Computed values

HSE06 gives Ca6HfS8 (space group Fm-3m) an average volume per atom of 24.1 Å^3/atom.

r2SCAN+rVV10 gives PtSnS4 (space group P-3m1) a bulk modulus B_0 of 43 GPa.